Cu32O (Pm-3m), NSP calculation by DFT (r2SCAN) → enthalpy of formation 0.0 eV atom⁻¹
Ag16Al7B8AsO32 (I-4) by hybrid DFT (HSE06) → enthalpy of formation -1.6 eV atom⁻¹
SnGe4O9 (C2) by r2SCAN+rVV10 → enthalpy of formation -1.7 eV atom⁻¹
Li2BaSiS4 (I-42m) by DFT (r2SCAN) → enthalpy of formation -1.6 eV atom⁻¹
Ti2WB2 (P4/mbm), NSP calculation by DFT (r2SCAN) → enthalpy of formation -0.7 eV atom⁻¹
Hf36CuSi17C18 (P-6m2) by DFT (r2SCAN) → enthalpy of formation -0.8 eV atom⁻¹
CaPt3O6 (Cmmm) by DFT (r2SCAN) → enthalpy of formation -1.2 eV atom⁻¹
Nb4Pt (C2/m) by DFT (r2SCAN) → enthalpy of formation -0.3 eV atom⁻¹